First-principles data

optB88-vdW run on ordered Sn0.375Si0.125Ge0.5 (P-43m) finished: density of states within about 0.4 eV of the Fermi level = 0.074 states/eV per atom
DFT-PBE run on Hf4CN2 (I-4m2) finished: density of states within about 0.4 eV of the Fermi level = 0.483 states/eV per atom